Within r2SCAN-D4//ωB97X-D3(BJ), the dissociation of N₂O into NO and N in the gas phase (parent molecule: nitrous oxide) (remark: not checked against measurements) is found to have a bond dissociation energy at 0 K of 5.13 eV.
perovskite-structured GdScO₃ (film orientation: (001), biaxial strain: +1%, SG: P21/m, axes: pseudocubic, a ≤ b) was studied in PBEsol on r2SCAN+rVV10 geometries (remark: not checked against measurements), where its mean Born effective charge of O along a equals -2.70 e, its mean Born effective charge of O along b equals -2.48 e and its mean Born effective charge of O along c equals -2.72 e.
Fᵢ diffusion in cubic CoSi (cobalt monosilicide) (P2₁3) (p(HF) = p(H₂) = 1 bar, assuming a dilute solution and no compound formation) was studied in PBEsol + harmonic transition-state theory on rescaled r2SCAN geometries and vibrations (remark: not checked against measurements), where its log10 of the permeability in atoms/(m s) (100 °C) equals -65.0, its log10 of the permeability in atoms/(m s) (400 °C) equals -28.1 and its log10 of the permeability in atoms/(m s) (800 °C) equals -10.8.
Within HSE, the V_C–O_C complex in cubic C (carbon) (Fd-3m) (charge -1, spin 3/2, about Cs symmetry, nucleus: O with 2 C at 1.42 Å, part of the defect, 2.05 Å from the atom with the most spin) (remark: the ground state is unsure) is found to have a net p spin on the atom (in its PAW sphere) of 0.093 electrons.
the bcc W(110) / one sheet of graphene / bcc W(110) junction (from the bottom layer upward, supercells of 8:11:8 surface cells, maximum applied strain 2%, layer-to-layer rotations of 11° then 11° in the close-packed rows, zigzag rows for the sheet) was studied in r2SCAN+rVV10 (remark: the same calculation in r2SCAN missed its lab check; an idealized interface; a layer is distorted or partly rebuilt), where its work of adhesion (between the graphene and the upper W) equals 1.39 J/m².
Within PBE0-D3(BJ), the gas-phase reaction SiMe3(NEt2) → SiMe2(NEt2) + Me is found to have a bond dissociation enthalpy at 298 K of 364.2 kJ/mol and a reaction entropy at 298 K and 1 bar of 165 J/(mol K).
Within rev-vdW-DF2, the reaction Cu(acac)2* → Cu(acac)* + acac* on Al-terminated θ-CuAl2(001) (acac: acetylacetonate) (remark: the saddle has no imaginary mode on a rigid slab; the surface itself rearranges; it probably has a faster way to split) is found to have a Cu-O distance in the transition state (breaking bond) of 2.38 Å, a net Bader charge on the adsorbate in the transition state of -3.60 e and a zero-point correction to the forward barrier of 0.00 eV.
Within r²SCAN, ZrO₂ in the monoclinic P21/c phase with cation-site fractions of 6.25% Y and 3.12% Ti and a compensating O-site vacancy fraction of 1.56% (zero stress, one Zr₂₉Y₂TiO₆₃ special quasirandom structure (SQS)) (remark: not checked against measurements) is found to have a calculated band gap (counting any defect levels) of 3.13 eV.
Within r2SCAN ΔSCF on r2SCAN+rVV10 geometries, a Hf atom (in Cl3Hf; bonded to 3 Cl, and to N of the surface) of the adsorbed product of the step HfCl4 → HfCl3* + Cl* on TiN(100) (clean surface) (coverage = 0.86/nm2) (remark: its lab check passed, but had no case like this; the program warned about the relaxation's electronic state; its calibration, in a metal, may not carry over; the product may have lower forms; less sure for a transition metal in a compound) is found to have a core-level Hf 4f7/2 binding energy (from the Fermi level, calibrated to one measured line) of 15.93 eV.
Fe on Ge's site in zinc-blende GeSi (F-43m) (ordered model, neutral, 1e20 defects/cm³) was studied in PBEsol (partly with r2SCAN force constants) + T-matrix and Boltzmann transport (remark: the same calculation in r2SCAN missed its lab check; from a small supercell, whose images affect the defect strongly; the real, disordered material conducts heat much less well), where its lattice thermal conductivity at 300 K (free paths limited by boundaries to 20 nm) equals 8.03 W/(m K), its lattice thermal conductivity at 300 K (free paths limited by boundaries to 100 nm) equals 18.1 W/(m K) and its lattice thermal conductivity at 300 K (free paths limited by boundaries to 1000 nm) equals 37.1 W/(m K).
Within RPBE ΔSCF on r2SCAN+rVV10 geometries, an O atom (bonded to Mo, and to Ta of the surface; one of 2 alike) of intact adsorbed MoO2Cl2 on clean, distorted cubic TaN(100) surface (coverage = 0.65/nm2) (remark: its lab check passed, but had no case like this; the thin slab distorts; the surface is metastable, as it has a lower form; the slab is probably too thin, so it may be 0.4 eV off) is found to have a core-level O 1s binding energy (from the Fermi level, calibrated to one measured line) of 530.13 eV.
Within HISS, Cl_i defect in amorphous Ga-Zn oxide, cation ratio Ga:Zn = 2:1 (site with chloride when q = -1, Cl–Ga bond lengths 2.29 and 2.60 Å, n-type limit with E_F at the CBM, vs. 1/2 Cl₂) (remark: a learned potential made the glass; not checked against measurements; one site in one model) is found to have a formation energy (charge -1) of -1.59 eV.
the aqueous cleavage of the Si-O bond of Si(CH3)3-OSi(OH)3 (a cluster model of a silylated oxide or low-k film) by OH⁻ with N(CH3)4⁺ (associative route in 1 M pre-associated etchant with 3 extra explicit solvent waters) was studied in ωB97M-V/SMD//B3LYP-D4 (remark: this method missed its lab check), where its Gibbs energy of the reactant complex relative to the separated reactants (25 °C) equals -18.6 kJ/mol, its Gibbs energy of the first transition state relative to the separated reactants (Si-O forms, 25 °C) equals 65.5 kJ/mol, its Gibbs energy of the intermediate relative to the separated reactants (adduct, 25 °C) equals 48.5 kJ/mol, its Gibbs energy of the second transition state relative to the separated reactants (Si-O breaks, 25 °C) equals 49.5 kJ/mol and its Gibbs energy of the product complex relative to the separated reactants (25 °C) equals -7.3 kJ/mol.
Within r2SCAN with semicore states, an O atom (bonded to 3 In at 2.06 to 2.17 Å) in amorphous 3:1:1 indium-gallium-zinc oxide (defect-free, melt-quenched sample 1) (remark: such values missed their lab check; a learned potential made the glass) is found to have a quadrupole coupling C_Q of ¹⁷O of 6.23 MHz.
Within HSE06 on r2SCAN geometries, an O atom (bonded to 1 In, 2 Ga and 1 Zn; 3.64 Å from the defect) at interstitial H (charge -1; as a hydroxyl; nearest metals Ga at 2.5 Å, In at 2.7 Å, In at 2.9 Å, In at 2.9 Å and Zn at 3.0 Å) in InGaZnO₄ with an amorphous structure (remark: such values missed their lab check; a learned potential made the glass; it may ionize in a larger cell; metals trap two of the electrons, and in HSE06 such forms are almost never as stable as charge +1; includes a lasting rearrangement of the glass) is found to have a quadrupole coupling C_Q of ¹⁷O of 3.56 MHz.
Within RPBE on r2SCAN geometries, dissolved W in Nb2N (P-31m) (rich limits set by the pure elements or spontaneous vacancies, ignoring other compounds) (remark: not checked against measurements; a lower, disordered structure isn't counted; this route is in doubt) is found to have an equilibrium activation energy of diffusion as an interstitial, from its most stable site (Nb-rich) of 7.32 eV and an equilibrium activation energy of diffusion as an interstitial, from its most stable site (N-rich) of 8.54 eV.
Vacancy-mediated Zn diffusion in cubic RuAl (ruthenium monoaluminide) (Pm-3m) (substituting for Ru, as a complex with a vacant Ru site) was studied in PBEsol on r2SCAN geometries (remark: not checked against measurements; an upper bound; activation energies built on it missed their lab check), where its migration barrier (in all three dimensions) equals 2.52 eV and its top of the highest hop in which the guest moves (above the lowest guest-vacancy pair) equals 1.96 eV.
H₂* + I* → HI* + H* on Al₃Sc (111), mixed Al–Sc terminated surface was studied in optB88-vdW//rev-vdW-DF2 (remark: not checked against measurements), where its reaction energy (each species adsorbed separately) equals 1.25 eV.
Within HSE06 on r2SCAN+rVV10 geometries, W_Ti at the 180° (100) domain wall in tetragonal PbTiO₃ (a and b fixed to the SrTiO₃ lattice, q = +2, defect site (0.5, 0.5, 0.5) in the paraelectric reference cell, 65 Å² of wall per defect) (remark: not checked against measurements; uncorrected for its images' field, which can attract the wall) is found to have a binding energy to the wall (positive if they attract) of 0.047 eV and a size of its energy difference between the two domains of 0.002 eV.
The point defect V_O in sinoite (disilicon dinitride oxide) (charge +1, spin 1/2, about Cs symmetry, nucleus: Si with 3 N at 1.69 to 1.70 Å, with the most spin, mean of 2 alike) was studied in r2SCAN on HSE06 geometries (remark: this charge is never the stable one; the isotropic part lacks core polarization), where its isotropic ²⁹Si hyperfine coupling a equals -192 MHz and its axial ²⁹Si hyperfine coupling b (A∥ = a + 2b) equals -22.0 MHz.
Within r2SCAN+rVV10, AbC AcB-stacked antiparallel bilayer SnS₂ (2 GPa out-of-plane compression, bottom-to-top site notation, anions capitalized) (remark: not checked against measurements) is found to have an interlayer spacing between the facing atomic planes of 2.790 Å, an electrostatic potential step (vacuum above minus below) of 23.4 mV, an interlayer shear mode of rigid layers of 26.8 cm-1, an interlayer breathing mode of rigid layers of 45.8 cm-1, a mean electrostatic potential at the upper layer's atoms minus the lower's of 23.0 mV and an electron transfer from the lower layer to the upper of -0.77 ×10¹² cm⁻².
Within harmonic transition-state theory on RPBE//rev-vdW-DF2, the reaction Co(PF3)3* → Co(PF3)2* + PF3* on Al/Co-terminated CoAl(110) (remark: the program warned about an electronic state; the barrier may be far too high, as the path may not begin at the reactant's lowest pose; only an estimate, as no saddle converged) is found to have a log10 of the forward rate constant in s⁻¹ (200 °C) of 7.7, a log10 of the forward rate constant in s⁻¹ (300 °C) of 8.6, a log10 of the forward rate constant in s⁻¹ (400 °C) of 9.2 and a log10 of the backward rate constant in s⁻¹ (300 °C, per site at unit coverages) of 1.4.
An O atom (bonded to 2 In and 2 Ga at 1.85 to 2.34 Å) in In-Ga-O in the amorphous phase (In:Ga at. ratio 1:1) (defect-free, melt-quenched sample 2) was studied in LAK on r2SCAN geometries (remark: such values missed their lab check; a learned potential made the glass), where its quadrupole coupling C_Q of ¹⁷O equals 3.87 MHz.
gaseous AlH2(dmap) (10 Pa in 100 Pa of N2, dmap: 1-dimethylamino-2-propoxide) was studied in unimolecular rate theory on PBE0-D3(BJ) (remark: the same calculation in ωB97M-V missed its lab check on main-group rates), where its log10 of the total one-step unimolecular decomposition rate in s⁻¹ (100 °C) equals -17.2, its log10 of the total one-step unimolecular decomposition rate in s⁻¹ (200 °C) equals -10.8, its log10 of the total one-step unimolecular decomposition rate in s⁻¹ (300 °C) equals -6.6, its log10 of the total one-step unimolecular decomposition rate in s⁻¹ (400 °C) equals -3.6 and its temperature at which the total one-step unimolecular decomposition rate reaches 0.01 s⁻¹ equals 455 °C.
Within r²SCAN, an Al atom dissolved interstitially in amorphous InGaZnO₄ (E_F halfway between the valence and conduction band edges) (remark: not checked against measurements; a learned potential made the glass) is found to have a most stable charge state of 3 e.
IrCuAl2 (Cmme) (r2SCAN structure, axes a < c < b) was studied in r2SCAN+SOC + Boltzmann transport with a constant mean free path (remark: not checked against measurements), where its transverse orbital magnetoresistance Δρ/ρ (averaged over three axes, with field times mean free path at 100 T nm) equals 0.83 %, its transverse orbital magnetoresistance Δρ/ρ (averaged over three axes, with field times mean free path at 1000 T nm) equals 43 %, its longitudinal orbital magnetoresistance Δρ/ρ (averaged over three axes, with field times mean free path at 100 T nm) equals 0.39 % and its longitudinal orbital magnetoresistance Δρ/ρ (averaged over three axes, with field times mean free path at 1000 T nm) equals 9.6 %.
An O atom (bonded to 2 In, 1 Ga and 1 Zn; 3.58 Å from the defect) at interstitial H (charge +1; as a hydroxyl; nearest metals Ga at 2.3 Å, Zn at 2.5 Å, In at 2.6 Å, In at 2.9 Å and Ga at 2.9 Å) in amorphous In-Ga-Zn oxide (In:Ga:Zn = 1:3:6) was studied in r²SCAN (remark: not checked against measurements; a learned potential made the glass; without the cell's charged background, about 0.2 eV higher per unit of positive charge; with the core hole its sign may differ), where its initial-state O 1s binding-energy shift (relative to its element's mean in the defect-free film) equals 1.00 eV and its initial-state O 1s binding-energy shift (relative to the same atom without the defect) equals 0.34 eV.
9R elemental lithium (R-3m) was studied in RPBE (remark: not checked against measurements), where its electron-phonon coupling constant λ equals 0.363, its transport electron-phonon coupling constant λ_tr (along a) equals 0.367, its transport electron-phonon coupling constant λ_tr (along c) equals 0.367 and its logarithmic average phonon energy ω_log equals 20.3 meV. Experimentally, Li (phase not stated) has an electron–phonon coupling constant of 0.41 (empirical, from tunnelling, Tc and specific heat).
The reaction [C4H8O]H* + Hf(NMe2)4 → [C4H8O]Hf(NMe2)3* + HNMe2 (Hf(NMe2)4 = tetrakis(dimethylamido)hafnium) at a full inhibitor layer of butanal (bound by butanal + H* → C4H9O*; 3.0 per nm²) on monoclinic ZrO₂(-111), hydroxylated (4.5 bridging OH per nm²) (1.33 nm² of surface per supercell) was studied in optB88-vdW//r2SCAN+rVV10 (remark: not checked against measurements), where its reaction energy (from the separated reactants to the adsorbed products) equals -1.42 eV and its reaction energy (from the separated reactants to the separated products) equals -0.63 eV.
the gas-phase reaction GaMe2(iPr) → GaHMe2 + propene was studied in transition-state theory on ωB97M-V//PBE0-D3(BJ) (remark: not checked against measurements), where its log10 of the high-pressure rate constant in s⁻¹ (200 °C) equals -4.3, its log10 of the high-pressure rate constant in s⁻¹ (300 °C) equals -1.3 and its log10 of the high-pressure rate constant in s⁻¹ (400 °C) equals 0.8.
A free-standing 0.21 nm thick (110) film of IrAl (Pm-3m) (1 atomic layer) was studied in PBEsol on rescaled r2SCAN geometries, where its largest atomic magnetic moment equals 0.34 μB, its lowest atomic magnetic moment (negative if opposed to the largest) equals 0.00 μB and its net sum of the atomic magnetic moments (per 2-atom cell) equals 0.34 μB.
Within r2SCAN-D4//ωB97X-D3(BJ), the gas-phase association complex of Al(CH₃)₃ and Si(NH₂)₄ preceding formation of Al(NHSi(NH₂)₃)(CH₃)₂ with loss of CH₄ (singlet; second reactant: a molecular model of an amino group; surface modeled: silicon nitride) (remark: not checked against measurements) is found to have an enthalpy at 298 K relative to the separated reactants of -108.1 kJ/mol.